| Crystal | System | Method | Remark | Result |
|---|---|---|---|---|
| α-Ga2O3 | As_O, -1 charge state, 1 × 10²⁰ defects per cm³, excluding phonon scattering by free carriers | HSE06 (partly with r2SCAN force constants) + T-matrix and Boltzmann transport | the same calculation in r2SCAN missed its lab check on dopants that give free carriers; the defect's scattering is probably a little low | ⟨τ_ph-def⁻¹⟩ at 1.5 THz 37 ns⁻¹; ⟨τ_ph-def⁻¹⟩ at 2 THz 190 ns⁻¹; ⟨τ_ph-def⁻¹⟩ at 3 THz 190 ns⁻¹; ⟨τ_ph-def⁻¹⟩ at 4 THz 150 ns⁻¹; ⟨τ_ph-def⁻¹⟩ at 6 THz 150 ns⁻¹; ⟨τ_ph-def⁻¹⟩ at 8 THz 200 ns⁻¹ |
| Rh(211): cyclo[C(CHCH)CCHCHCH]* → cyclo[C(CCH)CCHCHCH]* + H* | - | harmonic transition-state theory on r2SCAN+rVV10//rev-vdW-DF2 | the same calculation in rev-vdW-DF2 missed its lab check on barriers; the slab's lower magnetic state isn't used | lg(k_fwd/s⁻¹) at 200 °C 9.8; lg(k_fwd/s⁻¹) at 300 °C 10.4; lg(k_fwd/s⁻¹) at 400 °C 10.8; 300 °C reverse rate constant per site at unit coverages, log10(k/s⁻¹) 6.4 |